1. a-Al2O3 (7.2 OH/nm²), surface Al atom (bonded to 5 O, and to O of the adsorbate; 2.1 Å below the adsorbate-free surface's top heavy atom) beside intact adsorbed CoCp(CO)2, surface coverage 0.90 nm⁻²: HSE06 ΔSCF on r²SCAN+rVV10 geometries (remark: its lab check passed, but had no case like this; one small patch, and a learned potential made the glass; the surface is metastable, as it has a lower form; its calibration, in a metal, may not carry over) BE(Al 2p3/2) relative to E_vac of the surface prior to adsorption (single-line experimental calibration) 80.00 eV